Simulation summary

cubic MgZn3Se4 (P-43m, cubic), C_Mg, chemically ordered alloy by hybrid DFT (HSE06) → nearest-neighbor C-Se distance (charge state -2) 1.79 angstrom, C dopant offset from the lattice site at q = -2 2.97 angstrom
MgZn7Se8 (F-43m), C on Zn's site, an ordered alloy, on the 24g site with 4 Se neighbours at a mean 2.46 Å by DD-RSH-CAM → nearest-neighbor C-Se distance (charge state -1) 1.93 angstrom, C dopant offset from the lattice site at q = -1 1.36 angstrom